compound, case, theory, remark, result
gaseous cyclo[C(CCH)CHCHCHCHCH], -, PBE0-D3(BJ), -, shortest C-H distance 1.060 Å; longest C-H distance 1.08 Å; shortest C-C distance 1.200 Å; longest C-C distance 1.42 Å
gaseous iPr-fmd⁺, "singlet, rearranged, cation of: the neutral radical of the N,N'-diisopropylformamidinato ligand", ωB97X-D3(BJ), -, shortest C-H distance 1.092 Å; shortest C-C distance 1.477 Å; shortest C-N distance 1.241 Å
gaseous AcOMe⁻, "doublet, in loosely held pieces, anion of: methyl acetate", ωB97X-D3(BJ), the ion is at best metastable, shortest C-H distance 1.083 Å; shortest C-O distance 1.252 Å; shortest C-C distance 1.551 Å
gaseous Si(CH3)3(OC(CH3)(CHC(CH3)(O))), -, PBE0-D3(BJ), -, shortest C-H distance 1.080 Å; longest C-H distance 1.09 Å; shortest C-C distance 1.350 Å; longest C-C distance 1.51 Å; shortest C-O distance 1.220 Å; longest C-O distance 1.34 Å
gaseous CHCCHCCHCHO, -, PBE0-D3(BJ), -, shortest C-H distance 1.060 Å; longest C-H distance 1.11 Å; shortest C-C distance 1.200 Å; longest C-C distance 1.48 Å; C-O distance 1.20 Å
gaseous cyclo[C(CH3)(SiI3)CHCHCHCH], -, PBE0-D3(BJ), -, shortest C-H distance 1.080 Å; longest C-H distance 1.09 Å; shortest C-C distance 1.350 Å; longest C-C distance 1.52 Å; Si-C distance 1.92 Å; shortest Si-I distance 2.430 Å
gaseous SiH3OCH(CH3)2, -, PBE0-D3(BJ), -, shortest C-H distance 1.090 Å; longest C-H distance 1.10 Å; C-C distance 1.51 Å; C-O distance 1.42 Å; Si-O distance 1.64 Å; shortest Si-H distance 1.480 Å
gaseous tmeda, tmeda: tetramethylethylenediamine, PBE0-D3(BJ), -, shortest C-H distance 1.090 Å; longest C-H distance 1.11 Å; C-N distance 1.44 Å; C-C distance 1.52 Å